Calculated properties

Calculations on a (0001)-oriented surface of h-BN-type MgO (6.3 Å thin film) with MACE-MPA-0 (machine-learned potential) yield a surface energy of 0.8 J/m². When MgO (Fm-3m) is measured, the mean surface energy is 1.2 J/m² (approximate experimental value).
With PW91, we obtain for a (010)-oriented surface of Ca2SnO4 (Pbam) (14.5 Å thin film) (remark: doubtful: it includes the strain energy of another functional's geometry) a surface energy of 1.2 J/m².
Calculations on a (111)-oriented surface of cubic CdF2 (6.2 Å thin film) with r2SCAN yield a surface energy of 0.5 J/m².
Calculations on a (110)-oriented surface of HfZrO4 (I41/a) (3.6 Å thin film) with PBE (remark: doubtful: it includes the strain energy of another functional's geometry) yield a surface energy of 0.9 J/m².
With PET-OMat-S (machine-learned potential), we obtain for a (111)-oriented surface of K2PtCl6-type Rb2TiCl6 (17.1 Å thin film) a surface energy of 0.0 J/m².
With PBE, we obtain for a (001)-oriented surface of orthorhombic MnP (Pnma) (5.9 Å thin film) a surface energy of 2.0 J/m².
With CHGNet 0.3.0 (machine-learned potential), we obtain for a (111)-oriented surface of bcc Fe (7.3 Å thin film) a surface energy of 1.7 J/m². Experimentally, Fe (Im-3m) has a mean surface energy of 1.95 J/m² (in ultra high vacuum or helium).
With LDA, we obtain for a (0001)-oriented surface of RuCo2 (P-3m1) (6.1 Å thin film) (remark: not the ground state; doubtful: it includes the strain energy of another functional's geometry) a surface energy of 2.9 J/m².
With PBEsol, we obtain for a (11-20)-oriented surface of PdAu (R-3m) (7.1 Å thin film) a surface energy of 1.6 J/m².
With PW91, we obtain for a (100)-oriented surface of β-Ga2O3 (C2/m) (6.0 Å thin film) (remark: doubtful: it includes the strain energy of another functional's geometry) a surface energy of 0.4 J/m².
With PBEsol, we obtain for the (110) surface of InN (F-43m) (5.3 Å film) a surface energy of 1.5 J/m².
With PBE, we obtain for the (110) surface of NiCuAl2 (P4/mmm) (8.3 Å film) a surface energy of 1.3 J/m².